Calculated properties

transition-state theory on HSE06-D3(BJ)//r2SCAN+rVV10 gives dichlorobis(cyclopentadienyl)hafnium adsorbed on methylated amorphous SiO₂ with 2.8 Si-CH₃/nm² and 1.4 OH/nm² (model of SiOCH) (A = 1.45 nm² per cell) (remark: not checked against measurements; one patch of a glass that a learned potential made; the slab may have a lower form) an Arrhenius parameter Ea of molecular desorption at 250 °C of 0.94 eV, a 150 °C rate constant for desorption as the intact molecule, as log10(k/s⁻¹) of 7.1, a 250 °C rate constant for desorption as the intact molecule, as log10(k/s⁻¹) of 9.3, a 350 °C rate constant for desorption as the intact molecule, as log10(k/s⁻¹) of 10.7 and a 450 °C rate constant for desorption as the intact molecule, as log10(k/s⁻¹) of 11.7.